First-principles data

HISS run on Ba2CaTaO6 (C2/m), (010) surface, 8.9 Å film (remark: doubtful: it includes the strain energy of another functional's geometry) finished: surface energy σ = 1.05 J/m2
r²SCAN run on Nb₂WTiC₄(112̄0) slab (R3m, no. 160), d_slab = 6.2 Å finished: surface energy σ = 3.12 J/m2
OFR2 run on body-centered tetragonal Ga(100) slab, d_slab = 11.2 Å finished: work function Φ = 4.14 eV [measured: Ga (Cmce): work function 4.12 eV (photoelectric)]
LDA run on CoCuSn₄ (P4/mmm, no. 123) finished: D(E) averaged from about 0.4 eV below to about 0.4 eV above EF = 0.479 states/eV per atom